Task: estimate the B3LYP-D4/C-PCM result for the second transition state in the aqueous cleavage of the Si-O bond of Si(OH)3-OPO(OH)2 (a cluster model of phosphosilicate glass) by HF with H3O⁺ (3 further explicit waters, etchant at 1 mol/L, its parts already together, associative path; at this point: H transfer).
Answer: Si-O bond distance (bond to the leaving group) 1.776 Å and imag. freq. (abs. value) 529 cm^-1

Task: estimate the B3LYP-D4/C-PCM result for the first transition state for Si–O bond cleavage in Si(OSiH3)2F-OSiH3 (SiO2 cluster model) by HF in water (3 further explicit waters, etchant at 1 mol/L, associative path; at this point: Si-F forms and H transfer).
Answer: Si-O bond distance (bond to the leaving group) 1.632 Å, imag. freq. (abs. value) 123 cm^-1, interatomic distance r(Si-F) for the developing bond 2.151 Å and angle between the forming bond and the leaving-group bond 83 deg

Q: What does B3LYP-D4/C-PCM give for the third transition state in the aqueous cleavage of the Si-O bond of Si(CH=CH2)(OH)2-OSiH3 (a cluster model of a low-k film or a silane's monolayer) by H3PO4 (3 further explicit waters, etchant at 1 mol/L, associative path; at this point: Si-O breaks)?
A: The Si-O bond distance (bond to the leaving group) is 2.295 Å and the imag. freq. (abs. value) is 57 cm^-1.

Q: What does B3LYP-D4/C-PCM give for the first transition state in the aqueous cleavage of the Si-O bond of SiH(OH)2-OSiH3 (a cluster model of hydrogen silsesquioxane) by H3PO4 (3 further explicit waters, etchant at 1 mol/L, associative path; at this point: Si-O forms)?
A: The Si-O bond distance (bond to the leaving group) is 1.637 Å, the imag. freq. (abs. value) is 119 cm^-1, the interatomic distance r(Si-O) for the developing bond is 2.215 Å and the angle between the forming bond and the leaving-group bond is 81 deg.